{"compound": "ZrSSe", "space_group": "P63mc", "system": "in the SnSSe lattice", "method": "LDA+SOC", "calculated band gap Eg [eV]": 0.52, "lab value": "ZrSSe (P-3m1): band gap = 1.46 eV (single crystal, n-type, approximate)"}
{"compound": "Ce4Ba3O9", "space_group": "R3", "method": "PBEsol+SOC", "calculated band gap Eg [eV]": 0.00}
{"compound": "M-type TaLuO4", "space_group": "C2/c", "system": "-1% (001) biaxial strain", "method": "HSE06", "calculated band gap Eg [eV]": 5.61}
{"compound": "AgCu2Al3In", "space_group": "Amm2", "method": "HSEsol", "calculated band gap Eg [eV]": 0.00}
{"compound": "SnMn3", "space_group": "P63/mmc", "system": "sheared by +3.6% between the [0001] and [1-100] axes", "method": "HSE06", "calculated band gap Eg [eV]": 0.00}
{"compound": "Bi2MgLa", "space_group": "I4/mmm", "method": "v2-sregTM", "calculated band gap Eg [eV]": 0.00}
{"compound": "HgCdCu4Cl8", "space_group": "Amm2", "system": "in the Cu4CdHgBr8 lattice", "method": "r2SCAN", "calculated band gap Eg [eV]": 0.35}
{"compound": "Au6PtAg", "space_group": "I4/mmm", "method": "r2SCAN+rVV10", "calculated band gap Eg [eV]": 0.00}
{"compound": "ordered GeSe0.25Te0.75", "space_group": "Cm", "system": "sheared by +3.6% between the [010] and [001] axes", "method": "HSE06", "calculated band gap Eg [eV]": 0.50}
{"compound": "R-Nb2O5", "system": "uniaxial strain ∥ [001]: +1.2%", "method": "LDA", "calculated band gap Eg [eV]": 1.99, "lab value": "unstrained Nb2O5 (phase not stated): band gap = 3.48 eV"}
{"compound": "CaLiBN2", "space_group": "I-4m2", "method": "AM05+U", "calculated band gap Eg [eV]": 2.60}
{"compound": "C11H20N2O3", "space_group": "P1", "method": "M06-2X", "calculated band gap Eg [eV]": 8.81}
{"compound": "Ag2SiS3", "space_group": "P21/c", "system": "uniaxial strain ∥ [010]: +1%", "method": "ωB97X", "calculated band gap Eg [eV]": 7.33}
{"compound": "CaB2GeO6", "space_group": "R-3", "method": "HSE06", "calculated band gap Eg [eV]": 6.74}
{"compound": "BiScCa2O6", "space_group": "Fm-3m", "method": "HSEsol", "calculated band gap Eg [eV]": 4.31}
{"compound": "Fe2CrScC", "space_group": "P4/mmm", "method": "PBEsol", "calculated band gap Eg [eV]": 0.00}